Simulation summary

Crystal & System & Theory & Remark & N 1s XPS peak position on a binding-energy scale zeroed at the adsorbate-free surface's vacuum level and calibrated with one measured line [eV] & N 1s core-level shift with respect to the substrate line [eV] \\
\hline
a-Si$_3$N$_4$ with 4.3 NH$_2$ sites and 4.3 NH sites per nm² of surface & N atom (bonded to 2 C and Zr, and to Si of the surface) of intact adsorbed Zr(NMe2)4, coverage 0.86 per nm² & PBEsol ΔSCF on r2SCAN+rVV10 geometries & its lab check passed, but had no case like this; one small patch, and a learned potential made the glass; the surface is metastable, as it has a lower form; partly dissociated, with a bond stretched by over 18%; a bond of the surface opens & 403.54 & 2.37 \\